Computed values

Q: What does SevenNet-0 (machine-learned potential) give for HfSiC2 [P3m1]?
A: The wavenumber of the lowest-lying optical phonon at the Brillouin zone centre (negative if imaginary) is 38.78 cm⁻¹.

Q: What does PET-OMAD-S (machine-learned potential) give for WS3 [Pm-3m]?
A: The wavenumber of the lowest-lying optical phonon at the Brillouin zone centre (negative if imaginary) is 48.42 cm⁻¹.

Task: estimate the EAM (force field) result for the Au-Pb compound Au2Pb [Fd-3m, no. 227] (biaxially strained by -1.6% in the (001) plane).
Answer: wavenumber of the lowest-lying optical phonon at the Brillouin zone centre (negative if imaginary) 44.40 cm⁻¹

Task: estimate the PBEsol result for cobalt disilicide [P4/mmm, no. 123].
Answer: wavenumber of the lowest-lying optical phonon at the Brillouin zone centre (negative if imaginary) 212.9 cm⁻¹

Task: estimate the LDA result for aluminum nitride [P6_3/mmc, no. 194] (remark: doubtful: it relaxed to a cell whose proportions differ from the given one's by over 8%).
Answer: wavenumber of the lowest-lying optical phonon at the Brillouin zone centre (negative if imaginary) -58.40 cm⁻¹

Q: What does SevenNet-l3i5+D3(BJ) (machine-learned potential) give for ordered PbBr0.5I1.5 [P3m1, no. 156]?
A: The wavenumber of the lowest-lying optical phonon at the Brillouin zone centre (negative if imaginary) is 13.45 cm⁻¹.

Q: What does PBE+D3(BJ) give for ordered H2Mg0.5Zn0.5O2 [C2/m, no. 12] (uniaxial strain ε = +1.5% along [010])?
A: The wavenumber of the lowest-lying optical phonon at the Brillouin zone centre (negative if imaginary) is 142.1 cm⁻¹.

Task: estimate the MACE-MPA-0 (machine-learned potential) result for cubic LaAlO3 [Pm-3m].
Answer: wavenumber of the lowest-lying optical phonon at the Brillouin zone centre (negative if imaginary) 125.5 cm⁻¹